LaYO3 (Imma), +2% biaxial strain in the (100) plane / mBJ / hole mass (harmonic mean over directions) 1.465 m_e
Mn<sub>2</sub>FeGaN (P4/mmm) / DFT (LDA) / net magnetic moment 0.92 μB/atom